Calculated properties

Crystal; Symmetry; Case; Functional; Remark; Theoretical bandgap energy [eV]; lab value
tetragonal Pt5Cu (110); P4/mmm, tetragonal; 3.9 Å thick; HSE; -; 0.00; -
rhombohedral Co4Ni2Al9; R3, rhombohedral; -; optB88-vdW; -; 0.00; -
Au4Sn2Bi3; C2/m; (001) surface, 8.1 Å film; HSE; -; 0.00; -
CsGaBr4; Pnma; -; HSE; -; 4.77; -
Cd2HgZn2S5; Cm; (010) surface, 7.9 Å film; HSEsol; -; 2.54; -
FeGeOSe; Pca21; sheet, 2 layers; HSE; "not the ground state; doubtful: the cells may differ in a second way, such as a distortion that only some of them made, so their differences needn't come from the stated change"; 1.38; -
monoclinic PtSn2Nb2S10; Cm, monoclinic; -; r²SCAN+D3(BJ); doubtful: the gap is so narrow that the bands may be crossed or inverted; 0.14; -
orthorhombic CdTe (cadmium telluride); Pnma, orthorhombic; (110) face, 7.9 Å thick; sX-LDA; -; 1.80; bulk CdTe (cubic, F-43m): band gap 1.45 eV
MgI2; P3m1; sheet, 1 layer; HSE06+D3; -; 4.62; -
tetragonal Fe2CoPt (100); I-4m2, tetragonal; 3.6 Å thick; HSE; -; 0.00; -
NiCu6; P-1; -; HSE; -; 0.00; -
orthorhombic Y6PdCu5 (010); Cmmm, orthorhombic; 21.8 Å thick; HSE; -; 0.00; -
tetragonal PtTe (101); P4_2/mmc, tetragonal; 13.6 Å thick; HISS+SOC; -; 0.80; bulk PtTe (orthorhombic): band gap 0 eV (a metal, no gap)
monoclinic Cu4Al4S4TeSe3; Pm, monoclinic; -; HSE; -; 0.81; -
tetragonal TiVMoCo; P4mm, tetragonal; -; optB86b-vdW; -; 0.00; -
tetragonal AlB2P2As (100); I-4m2, tetragonal; 3.4 Å thick; GW (G0W0 from r²SCAN); -; 2.77; -